DFT results

Q: What does r²SCAN give for N diffusion in the Rh bulk (remark: this method missed its lab check)?
A: The energy of N in the substitutional position above its ground-state configuration there is 1.39 eV and the interstitial nitrogen energy relative to the most stable nitrogen state there is 0.00 eV.